Calculated properties

According to HSE06, In on Al's site near the interface of amorphous Al2O3 on amorphous In3GaZn2O8 (4.5 Å into the amorphous Al2O3 from interface 2, at a site bonded to 5 O) (remark: one site in one model; shallow levels aren't counted) has a stable charge state across the a-In₃GaZn₂O₈ band gap of 0.00 e.